First-principles data

We ran r²SCAN on a free-standing 2D crystal of TiZr2S4Se2 and found that its ionisation energy is 6.15 eV.
When a free-standing 2D crystal of cadmium iodide (CdI2) is calculated with vdW-DF-C09, the ionisation energy is 5.81 eV.